First-principles data

r²SCAN-D4//ωB97X-D3(BJ) gives the gas-phase dissociation Rh(NMe2)2 → Rh(NMe2) + NMe2 (remark: not checked against measurements) a bond dissociation energy (BDE) at 0 K of 2.74 eV.